First-principles data

the gas-phase reaction BH2(OMe) → BH3 + HCHO; ωB97M-V (remark: not checked against measurements; the saddle lies below the separated products); ΔH‡ (298 K), one step 235.2 kJ/mol; one-step free-energy barrier, ΔG‡, at T = 298 K and p = 1 bar 232 kJ/mol; one-step free-energy barrier, ΔG‡, at T = 500 K and p = 1 bar 229 kJ/mol; one-step free-energy barrier, ΔG‡, at T = 700 K and p = 1 bar 227 kJ/mol; ΔS^‡ for one step at 298 K, 1 bar 11 J/(mol K)
gas-phase reaction AlH2(tBu) → AlH + isobutane; ωB97M(2)//PBE0-D3(BJ) (remark: not checked against measurements); ΔH‡ (298 K), one step 240.7 kJ/mol
gas-phase reaction Si(CH3)3(NHSi(CH3)3) + Si(CH3)(OSiH3)3 → Si(CH3)4 + Si(CH3)3(NHSi(OSiH3)3), second reactant: a molecular model of a methyl; surface modeled: a low-k organosilicate; PW6B95-D3(BJ)//ωB97X-D3(BJ) (remark: not checked against measurements); enthalpic barrier at 298 K from infinitely separated reactants along the singlet reaction path 217.0 kJ/mol
gas-phase formation of Cu(SiCl3) and SiCl4 from CuCl and Si2Cl6 by silylation; PW6B95-D3(BJ)//ωB97X-D3(BJ) (remark: not checked against measurements); enthalpic barrier at 298 K from infinitely separated reactants along the singlet reaction path -12.8 kJ/mol
gas-phase reaction Rh(hfac)3 + H2 → RhH(hfac)2 + Hhfac, hfac: hexafluoroacetylacetonato; PBE0-D3(BJ) (remark: not checked against measurements; oxidative addition wasn't searched); apparent enthalpy barrier of the single step at 298 K, relative to infinitely separated reactants 153.8 kJ/mol; activation entropy at 298 K and 1 bar for a single step, relative to separated reactants -87 J/(mol K)
gas-phase reaction Hf(tBu)(OMe)3 → HfH(OMe)3 + Me2C=CH2; ωB97M(2)//PBE0-D3(BJ) (remark: not checked against measurements); ΔH‡ (298 K), one step 153.4 kJ/mol
the gas-phase addition RuOF4 + HCl → Ru(OH)ClF4; PBE0-D3(BJ)//ωB97X-D3(BJ) (remark: not checked against measurements; spin-contaminated); activation enthalpy at 298 K relative to the separated reactants on the triplet surface 95.4 kJ/mol
gas-phase reaction Si(NHtBu)(OMe)3 → Si(NH2)(OMe)3 + Me2C=CH2; PBE0-D3(BJ) (remark: not checked against measurements); ΔH‡ (298 K), one step 284.6 kJ/mol; ΔS^‡ for one step at 298 K, 1 bar 9 J/(mol K)
the gas-phase reaction WO2Cl2 + NH3 → WO2Cl(NH2) + HCl; ωB97M(2)//PBE0-D3(BJ) (remark: not checked against measurements; the barrier from the reactants' complex may be much higher); apparent enthalpy barrier of the single step at 298 K, relative to infinitely separated reactants 62.7 kJ/mol
gas-phase reaction Sc(dmap)3 + H2O → Sc(OH)(dmap)2 + Hdmap, dmap: 1-dimethylamino-2-propoxo; ωB97M-V//PBE0-D3(BJ) (remark: not checked against measurements; the saddle lies below the separated products; the reactants first form a complex; the barrier from the reactants' complex may be much higher); apparent enthalpy barrier of the single step at 298 K, relative to infinitely separated reactants -23.7 kJ/mol; Δ‡G (one step, 298 K, 1 bar, from separated reactants) 28 kJ/mol; Δ‡G (one step, 500 K, 1 bar, from separated reactants) 62 kJ/mol; Δ‡G (one step, 700 K, 1 bar, from separated reactants) 96 kJ/mol
the gas-phase abstraction Cu(iPr-amd) + H → Cu(CH3CH(CH3)NC(CH3)NC(CH3)CH3) + H2, iPr-amd: N,N'-diisopropylacetamidinate; PW6B95-D3(BJ)//ωB97X-D3(BJ) (remark: the same calculation in ωB97M-V missed its lab check on activation energies); enthalpy of activation at 298 K (doublet pathway, from separated reactants) -88.4 kJ/mol
the gas-phase reaction Mo(NtBu)2(StBu)2 + SiH4 → Mo(NtBu)2H(StBu) + SiH3(StBu); ωB97M(2)//PBE0-D3(BJ) (remark: not checked against measurements); apparent enthalpy barrier of the single step at 298 K, relative to infinitely separated reactants 92.7 kJ/mol
gas-phase reaction Mo(NMe2)5 → MoH(NMe2)4 + MeN=CH2; PBE0-D3(BJ) (remark: not checked against measurements); ΔH‡ (298 K), one step 135.6 kJ/mol; ΔS^‡ for one step at 298 K, 1 bar -1 J/(mol K)
gas-phase reaction Mo(N(CH3)2)4 → Mo(CH3NCH2)(N(CH3)2)2 + HN(CH3)2; r2SCAN+rVV10//PBE0-D3(BJ) (remark: the same calculation in ωB97M-V missed its lab check on main-group barriers; the products need a change of spin); enthalpy of activation at 298 K for a single step 163.2 kJ/mol
addition channel of the gas-phase VOCl3 + SiH4 reaction leading to VH(SiH3O)Cl3; r2SCAN-D4//ωB97X-D3(BJ) (remark: not checked against measurements); enthalpic barrier at 298 K from infinitely separated reactants along the singlet reaction path 98.9 kJ/mol
gas-phase reaction CH2CCHC(CH2)OH → CH2CCCCH2 + H2O; PBE0-D3(BJ) (remark: the same calculation in ωB97M-V missed its lab check on main-group barriers); enthalpy of activation at 298 K for a single step 315.7 kJ/mol; activation entropy ΔS‡ at 298 K, 1 bar, one step 12 J/(mol K)